First-principles data

Ba(OH)Br·2H2O in P4/nmm, No. 129
functional: r²SCAN+rVV10
heat of formation: -1.6 eV per atom

Rh4Y4Eu3Te5 in R-3m, No. 166
functional: GGA-PBE
mass density: 6.94 g/cm^3
decomposition energy (negative if stable): 34 meV/atom
cohesion energy: 4.82 eV per atom
density of states at the Fermi energy: 0.31 per eV per atom

BaLi2P2O7 in Cmm2, No. 35
functional: r²SCAN
high-frequency dielectric constant ε_∞ (r2SCAN): 2.74

Ca3In2Si3O12 in Ia-3d
functional: HSE
heat of formation: -2.8 eV per atom

Sr2SbI in R3m
functional: r²SCAN+rVV10
heat of formation: -1.5 eV per atom

MnKRbCl5 in Pmmm, No. 47
functional: r²SCAN+U
maximum magnetic moment on an individual atom: 3.77 Bohr magnetons
μ_0M_s: 0.00 T
energy advantage of parallel spin alignment over the best alternative arrangement: -58 meV per magnetic atom

ScB2C2 in Pbam, No. 55
functional: GGA-PBE
shear modulus G: 152 GPa
Young modulus: 361 GPa

Ni6IrCu in I41/amd
functional: r²SCAN
heat of formation: 0.0 eV per atom

WTaB2 in Pmmn, No. 59
functional: GGA-PBE
net magnetization: 0.0 μ_B/atom

Mo3Ni2K8O16 in C2, No. 5
functional: r²SCAN+U
heat of formation: -1.9 eV per atom

MnLaSi in P4/nmm, No. 129
functional: r²SCAN
volume per atom: 22 A^3/atom

BaCa2O6 in P63/mcm, No. 193
functional: r²SCAN
net magnetization: 0.0 μ_B/atom

NbBa2KO5 in C2, No. 5
functional: r²SCAN
mass density: 5.00 g/cm^3
cohesion energy: 5.71 eV per atom

Pd2CuCl6 in P21/c, No. 14
functional: r²SCAN+rVV10
maximum magnetic moment on an individual atom: 0.53 Bohr magnetons
μ_0M_s: 0.00 T
energy advantage of parallel spin alignment over the best alternative arrangement: -2.4 meV per magnetic atom

GaCsO2 in I-42d, No. 122
functional: GGA-PBE
volume per atom: 18 A^3/atom

SnSiTe3 in P-31m, No. 162
functional: r²SCAN+rVV10
volume per atom: 31 A^3/atom

Gd2NaF7 in P-1, No. 2
functional: GGA-PBE
mass density: 5.74 g/cm^3
decomposition energy (negative if stable): 34 meV/atom
cohesion energy: 5.42 eV per atom

SeO2 in Pbcm
functional: HSE
calculated lowest direct bandgap: 5.04 eV

Li6BN3 in R-3, No. 148
functional: r²SCAN
net magnetization: 0.0 μ_B/atom

FeBa4O5 in P4/nmm, No. 129
functional: r²SCAN+U
maximum magnetic moment on an individual atom: 3.24 Bohr magnetons
μ_0M_s: 0.00 T
energy advantage of parallel spin alignment over the best alternative arrangement: -52.9 meV per magnetic atom

Bi4Cu3La3 in I-43d, No. 220
functional: r²SCAN+rVV10
net magnetization: 0.0 μ_B/atom

thorium tellurite in P21/c, No. 14
functional: r²SCAN
calculated E_gap: 4.2 eV

Be11Si2B6 in C222
functional: GGA-PBE
volume per atom: 8 A^3/atom

Fe3Ni5Si6B2 in P1
functional: r²SCAN
net magnetization: 0.0 μ_B/atom